Calculations on Sc2Ga3AlN6(010) in Cmmm (12.8 Å film) with TM yield a VBM depth below vacuum of 3.78 eV.
With HLE16, we obtain for a sheet of CdAt2 in P-3m1 (2 layers) a VBM depth below vacuum of 7.37 eV.
Calculations on Hg2ZnSTe2(100) in I-4m2 (4.3 Å film) with r2SCAN+D3(BJ)-ATM yield a VBM depth below vacuum of 5.26 eV.
With r2SCAN+rVV10, we obtain for NiRhF6(10-10) in R-3 (4.3 Å film) a VBM depth below vacuum of 7.80 eV.
With r2SCAN+D3(BJ), we obtain for LuBiO3(100) in Pnma (6.1 Å film) a VBM depth below vacuum of 5.64 eV.
With DFT-r2SCAN, we obtain for the (001) surface of BaCaPb in Pnma (9.6 Å film) a VBM depth below vacuum of 2.37 eV.
Calculations on the (100) surface of NaAuO2 in Cmcm (9.0 Å film) with DFT-PBEsol yield a VBM depth below vacuum of 4.55 eV.
With HISS, we obtain for the (010) surface of In3Al2P4As in Imm2 (8.1 Å film) a VBM depth below vacuum of 5.89 eV.
Calculations on a (11-20) slab of HgGeS (about 9 Å thick, with Si for the outermost Ge) with SOGGA yield a VBM depth below vacuum of 5.11 eV.
Calculations on the (100) surface of HfZrN2O in I4mm (4.0 Å film) with DFT-HSE06 yield a VBM depth below vacuum of 5.60 eV.
With HISS, we obtain for the (001) surface of YMoO3 in Pnma (10.4 Å film) (remark: not the ground state) a VBM depth below vacuum of 3.71 eV.
With DFT-HSE06, we obtain for ordered CdS0.5Te0.5(100) in Pmn21 (6.5 Å film) a VBM depth below vacuum of 6.08 eV.